Computed values

r²SCAN run on NbIrSr₂O₆ (space group C2/m) finished: crystallographic density Dx = 7.32 g/cm³, E_compound − E_competing phases = 4 meV atom⁻¹, cohesion energy = 6.02 eV per atom